Simulation summary

Crystal, Symmetry, Case, Method, Remark, Result
cobalt aluminide, "Pm-3m, #221", "phosphorus interstitial defect, another low-energy configuration, P with 3 Co and 2 Al neighbors and 1.03 Å from the closest Co site of the perfect crystal, host Co pushed off-site", PBEsol on rescaled r²SCAN geometries, "not checked against measurements; run without spin, though r2SCAN would give the crystal moments; the small cell strains the interstitial, raising its energy", ZPE-uncorrected site energy measured from the r2SCAN-preferred phosphorus site (coordination of 4 Co and 4 Al) 0.14 eV
neighbouring Nb_Mo + C_S defect pair in a free-standing 2H-MoS2 monolayer, -, -, r²SCAN+rVV10, not checked against measurements, "formation energy when neutral (from bcc Nb, graphite, bcc Mo and α-S) 3.49 eV"
"perovskite CaTiO3:Nd,Al (1 Nd_Ca + 1 Al_Ti per 8 f.u.)", -, "stress-free P1 structure, one SQS configuration, axes of the pseudocubic cell with a ≤ b ≤ c", LDA, not checked against measurements; the perovskite cell's tilts and polarity may come from its cation order; includes local shifts around the defects, average polar displacement of Ti along a 0.003 angstrom; average Ti polar off-centering along b 0.000 angstrom; polar displacement parallel to c averaged over titanium sites 0.016 angstrom
β-gallium(III) oxide, -, "cobalt replacing gallium, on Ga bonded to 6 O at 2.00 Å on average, magnetization 0 μB per cell at charge 0 and 1 μB per cell at charge -1, not the lowest-energy form at charge -1", DD-r²SCAN, the spin is unsure; a lower electronic state was found; the host also self-traps holes; such values missed their lab check, PL band width W(0 K) for hole capture by the -1 state 0.66 eV
HF-mediated Si–O bond scission in the SiGe model cluster Si(GeH3)3-OH in water, -, "3 additional explicit H₂O, etchant at 1 mol L⁻¹, associative reaction path", ωB97M-V/SMD//B3LYP-D4, this method missed its lab check, "relative Gibbs energy of the pre-reactive complex (25 °C, separated reactants as zero) 20.5 kJ/mol; ΔG(separated reactants → intermediate adduct) at 25 °C 59.5 kJ/mol; relative Gibbs energy of TS2 at 25 °C (Si-O cleavage and 2 H transfers, separated reactants set to zero) 62.0 kJ/mol; Gibbs free energy change from the separated reactants to the product complex at 25 °C 10.1 kJ/mol"
luzonite Ga0.75Al0.25As, -, "rhodium replacing gallium, ordered alloy, chemical potentials referenced to the elemental phases", rev-vdW-DF2 with HSE06 band edges, not checked against measurements, energy of defect formation with the Fermi level at the gap centre 1.95 eV; preferred defect charge q with the electron chemical potential at mid-gap 0.00 e
SF6 adsorbed on bare GaAs(110), -, "coverage 0.74 per nm², reacted: split into SF3 (unbound) and 3 × F (on Ga), 3 S-F bonds opened", rev-vdW-DF2//r²SCAN+rVV10, the same calculation in r2SCAN+rVV10 missed its lab check; other products may be lower, energy change on reactive adsorption of the gas-phase molecule (negative if exothermic) -2.91 eV
process NH2OH + GeH(GeH3)3 → Ge(GeH3)3(ONH2) + H2 in the aqueous phase, -, "undissociated solutes at 1 mol L⁻¹ in pure water, no explicit solvent molecules", PBE0-D3(BJ)/SMD//B3LYP-D4, checked against only a few measurements, Gibbs free energy change for the reaction at 25 °C 20.5 kJ/mol
atomic S at the Si-terminated tetragonal WSi2(112) surface, -, "most favorable site, 1.2 S atoms nm⁻²", BEEF-vdW on rescaled rev-vdW-DF2 geometries, the same calculation in rev-vdW-DF2 missed its lab check on pure metals, "ΔE_S = E(S*) − E(*) − [E(H2S, gas) − E(H2, gas)] -1.25 eV"
reaction Ru(Me-amd)2(CO)2* → Ru(Me-amd)2(CO)* + CO* on Ru/Si-terminated CsCl-type RuSi(110), -, "Me-amd: N,N'-dimethylacetamidinate", harmonic transition-state theory on rev-vdW-DF2, "this method missed its lab check on barriers; the barrier may be too low, as DFT didn't follow the whole path", "lg(k_fwd/s⁻¹) at 200 °C 12.3; lg(k_fwd/s⁻¹) at 300 °C 12.3; lg(k_fwd/s⁻¹) at 400 °C 12.4; log10 of the reverse rate coefficient in s⁻¹ per surface site at 300 °C, for unit coverages of the reacting species -7.7; log10 of the reaction probability per gas-surface collision at 300 °C 0.0"
α-cristobalite SiO2(101) with 4.9 single silanols per nm², -, "reaction O-Ge(OMe)3* + Se(SiMe3)2 → O-Ge(OMe)2(Se(SiMe3))* + SiMe3(OMe) (ligand swap with a co-reactant; following O-H* + Ge(OMe)4 → O-Ge(OMe)3* + MeOH; the grafted Ge is bonded to one O of the surface), 1.63 nm² cell", rev-vdW-DF2//r²SCAN+rVV10, not checked against measurements, "reactant adsorption energy (negative if bound) -0.63 eV; E(separated products) − E(separated reactants) -0.94 eV; reaction energy ΔE at the best site sampled, with reactants and products at infinite separation -1.03 eV; reaction energy from isolated reactants to adsorbed products (before desorption) -1.41 eV; energy cost of releasing the product molecule from the surface into the gas phase 0.47 eV"
N substituting for O near the a-HfO2/a-InGaZn4O7 interface, -, "0.2 Å into the amorphous InGaZn4O7 from interface 2, at a site bonded to 2 Hf + 1 Zn, Fermi level at the VBM of amorphous InGaZn4O7, against N2 molecules and O2 molecules", HISS, one site in one model; not checked against measurements, "formation energy, charge state +2 -0.13 eV; formation energy, charge state +1 2.49 eV; formation energy, charge state 0 5.38 eV; formation energy, charge state -1 8.69 eV"
wurtzite gallium nitride, "P6_3mc, #186", "rhenium replacing gallium, charge +3, spin 1/2, about Cs symmetry, nucleus: N with 1 Re at 1.88 Å and 3 Ga at 2.08 to 2.09 Å, 1.88 Å from the atom with the most spin", HSE06, -, ¹⁴N A-tensor eigenvalue of smallest magnitude -4.70 MHz; intermediate-magnitude principal value of the ¹⁴N hyperfine tensor -5.53 MHz; largest-magnitude principal value of the ¹⁴N hyperfine tensor 7.36 MHz; core-polarization correction to the ¹⁴N Fermi-contact hyperfine coupling -2.50 MHz
"1,5-C8H12 on Ir(100)", -, "cod: 1,5-cyclooctadiene", detailed balance with unit sticking on rev-vdW-DF2, this method missed its lab check on binding energies, log10(k_des/s⁻¹) at 200 °C -11.4; log10(k_des/s⁻¹) at 300 °C -6.1; log10(k_des/s⁻¹) at 400 °C -2.4
clean Rh(111), -, "I atom (bonded to Ti, and to 3 Rh of the surface; one of 3 alike) of intact adsorbed TiI4, coverage 1.01 × 10¹⁴ cm⁻²", r²SCAN on r²SCAN+rVV10 geometries, "partly dissociated, with a bond stretched by over 18%; at best metastable, as a reacted form is lower", "Bader charge on I in the ground state -0.25 e; Bader atomic charge q(I) in the core-hole final state, hole charge counted 0.01 e; core-hole-induced increase in the adsorbate's Bader electron count (overestimates CT) 0.84; initial-state ΔBE(I 3d5/2) range across like atoms (max − min) 0.25 eV"
wurtzite aluminum nitride, -, "oxygen replacing nitrogen next to sulfur replacing nitrogen, charge 0, C1 symmetry, atom: the defect's O, with 3 Al as neighbours", r2SCAN, -, Einstein wavenumber ν̃_E in the stiffest direction with the remaining atoms held fixed 679 cm^-1; Einstein wavenumber along the intermediate principal axis (all other atoms fixed) 551 cm^-1; lowest vibrational wavenumber from the single-atom partial Hessian (all other atoms frozen) 296 cm^-1
"ZrO2(001) (monoclinic, clean surface)", -, "etch step *ZrF3 + HF(g) → *ZrF3-F + H (on 1 F) (HF splitting its H-F bond; once the site has reacted with 3 HF), lateral cell size: 1.07 nm²", r²SCAN+rVV10, "not checked against measurements; the surface is metastable, as it has a lower form", "reactant adsorption energy (negative if bound) -0.67 eV; energy of the same dissociation from the separated reactants to its lowest product found, which may be bonded otherwise than in the equation -0.23 eV"
the reaction cyclo[CH(SiCl2)CHCHCHCH]* → cyclo[CH(SiCl)CHCHCHCH]* + Cl* on Si-terminated Mo5Si3(110), -, -, RPBE//rev-vdW-DF2, "the barrier may be too low, as DFT didn't follow the whole path", "forward barrier Ea,fwd, referenced to the adsorbed reactant 0.35 eV"
HCHO* dissociation into HCO* + H* on the Mo(110) surface at an acac coverage of 2.3 nm⁻², -, "1.75 nm² cell, acac: acetylacetonate", RPBE//rev-vdW-DF2, the layer has a lower arrangement that the search missed; any barrier to entering the layer is left out, transition-state energy relative to the gas-phase reactant -0.68 eV
Mo2C, Pbcn, "B migration by the interstitial mechanism, at the highest saddle for diffusion in three dimensions, B next to 1 C and 2 Mo", r2SCAN, -, partial charge on boron from Bader analysis 0.07 e; V_Bader(B) 6.6 Å³
a Si dangling bond (backed by three N) with P in place of the Si near the interface of Si3N4 on the polar faces of Al0.25Ga0.75N, -, "5.1 Å into the amorphous Si3N4 from interface 2, the N face, (000-1), of Al0.25Ga0.75N against Si3N4", r2SCAN, one site in one model; the same calculation in HSE06 missed its lab check, (0/-1) charge transition level above the VBM of Al0.25Ga0.75N 2.70 eV
Ru at the Σ3 (111) symmetric tilt boundary about [1-10] in bcc W, -, "on W sites, solute coverage 2.87 atoms/nm²", PBEsol+SOC + Landauer transport, the same calculation in r2SCAN missed its lab check on pure metals' clean boundaries; the functionals differ widely on the added resistance; may not be converged, ΔRA relative to the clean boundary 0.090 fΩ m²; areal resistance 1.53 fΩ m²; average electron reflection coefficient 54.8 %; conductance per area from the Landauer formula 0.3578 ×10¹⁵ S/m²
tungsten carbide, "P-6m2, #187", "tantalum diffusing by the vacancy mechanism, W-site substitutional–vacancy pair, vacancy also on the W site", r2SCAN, -, "Bader charge of Ta in the lowest-energy configuration 1.89 e; μ(Ta) in the lowest-energy state 0 Bohr magnetons; defect-induced volume change upon relaxation, lowest-energy state -0.4 Å³; nearest tantalum-carbon separation in the lowest-energy state 2.19 angstrom; nearest tantalum-tungsten separation in the lowest-energy state 2.84 angstrom"
the aqueous cleavage of the Si-N bond of SiF3-NHSiF3 (a cluster model of silicon nitride) by water, -, "3 further explicit waters, in pure water, associative path", LC-ωPBE-D3(BJ)/SMD//B3LYP-D4, this method missed its lab check, "relative Gibbs energy of the pre-reactive complex (25 °C, separated reactants as zero) 15.6 kJ/mol; Gibbs free energy of the first transition state (Si-O bond formation) relative to the separated reactants at 25 °C 26.0 kJ/mol; Gibbs free energy at 25 °C of adduct intermediate Int1 referenced to the infinitely separated reactants -16.5 kJ/mol; ΔG(separated reactants → adduct Int2) at 25 °C -21.2 kJ/mol; G(TS3, 2 H transfers) − ΣG(isolated reactants) at 25 °C 10.8 kJ/mol; Gibbs free energy of the third intermediate (adduct) relative to the separated reactants at 25 °C -9.7 kJ/mol"